Computed values

crystal & space group & case & functional & remark & result \\
\hline
diamond cubic Si & Fd-3m & Bi on Si's site next to a vacancy of Si, charge -1, spin 1, about C3v symmetry & r2SCAN on HSE06 geometries & - & total spin-up minus spin-down population of the Bi atoms 0.00 electrons; total spin-up minus spin-down population of the Si atoms 2.00 electrons \\
monoclinic ZrO2 & P21/c & Bi on Zr's site, charge 0, spin 1/2, about C1 symmetry & DD-PBE0 on HSE06 geometries & this charge is never the stable one & total spin-up minus spin-down population of the Bi atoms 0.23 electrons; total spin-up minus spin-down population of the O atoms 0.75 electrons; total spin-up minus spin-down population of the Zr atoms 0.02 electrons \\